Calculations on the reaction O-H* + HfCp2Cl2 → O-Hf(C5H5)2Cl* + HCl (HfCp2Cl2 = dichlorobis(cyclopentadienyl)hafnium) at a full inhibitor layer of bis(dimethylamino)dimethylsilane (bound by SiMe2(NMe2)2 + H* → SiC4H12N* + C2H7N; 1.7 per nm²), less one molecule per cell, on non-crystalline HfO2 with 6.7 surface OH groups per square nanometer (1.19 nm² cell) with optB88-vdW//r2SCAN+rVV10 (remark: not checked against measurements; one patch of a glass that a learned potential made) yield a reaction energy between isolated reactants and isolated products of -0.25 eV.